{"formula": "Cd2 Hg1 Te3 (010)", "sg": "Cmc2_1", "case": "11.9 Å film", "xc": "DFT-PBEsol", "ionization energy [eV]": 5.13}
{"formula": "Al1 As3 In4 Sb2 (11-20)", "sg": "R3m", "case": "4.4 Å film", "xc": "HSE12", "remark": "doubtful: this k-mesh is coarse for a metal", "ionization energy [eV]": 5.61}